compound & system & theory & remark & net atomic charge on the attacked Nb (Bader) [e] & Bader charge on the leaving O atom [e] & Bader charge on the O atom of the molecule [e] & Bader effective charge of the H atom that undergoes transfer [e] \\
\hline
Nb2O5 in the amorphous state & reaction Nb-O + CH3OH → Nb-OCH3 + H-O of one molecule with one Nb-O bond, in the pre-reactive complex formed at one typical 2.15 Å bond, where the Nb to be attacked has 6 O neighbours in the host and the leaving O binds 3 Nb at 118° and 131° to that bond & r2SCAN+rVV10 & a learned potential made the glass; other bonds change too & 2.87 & -1.21 & -1.20 & 0.66 \\